Simulation summary

When a Ge-for-N substitution (Ge_N) in cubic antiperovskite Sr3NBi (1 out of 7) is calculated with DFT (r2SCAN) (remark: doubtful), the net spin magnetisation per cell is 0.185 Bohr magnetons and the largest atomic spin magnetic moment is 0.065 Bohr magnetons. When a Sb-for-Co substitution (Sb_Co) in CoB2O4 (No. 15) (dopant: Sb, 12.5%) is calculated with DFT (PBEsol) (remark: not the ground state), the net spin magnetisation per cell is 20 Bohr magnetons and the largest atomic spin magnetic moment is 2.555 Bohr magnetons. We ran DFT (r2SCAN) on a Br-for-O substitution (Br_O) (site 2 of 4) in alpha-Cu3V2O8 (No. 2) (1 out of 16) and found that its net spin magnetisation per cell is 5 Bohr magnetons and its largest atomic spin magnetic moment is 0.670 Bohr magnetons. When a neutral Se vacancy (V_Se) (next to 3 Cu and 1 Mn) in Cu6MnWSe8 (No. 115) (32-atom supercell) is calculated with DFT (PBEsol), the net spin magnetisation per cell is 8 Bohr magnetons and the largest atomic spin magnetic moment is 3.833 Bohr magnetons.